formula, symmetry, theory, mean Ru-site bond distance (CN = 6) [Å]
Hf2Ru5N7, C2/m, PBE, 2.159
NbV2RuO8, "C2/m, no. 12", PBE, 2.032